Calculations on oxygen-vacancy–nitrogen complex near the interface of an amorphous Al2O3 film on amorphous InGa3Zn2O8 (1.1 Å deep in a-InGa3Zn2O8, measured from interface 1) with r²SCAN (remark: one site in one model; the glass itself may hold the carrier; includes a wider rearrangement of the stack; an unsure charge correction; its depth differs with its charge; the same calculation in HSE06 missed its lab check) yield an ε(+4/+2) − E_VBM, a-InGa3Zn2O8 of 0.86 eV.
Calculations on O vacancy in the vicinity of the a-InGa3Zn2O8/a-HfO2 interface (0.1 Å deep in a-HfO2, measured from interface 2) with HISS (remark: one site in one model; one charge is only metastable; the defect moves or rebonds away from this site; a lower structure may be missing; the same calculation in HSE06 missed its lab check) yield an ε(+2/+1) − E_VBM, a-InGa3Zn2O8 of 5.04 eV and an ε(+2/0) − E_VBM, a-InGa3Zn2O8 of 4.14 eV.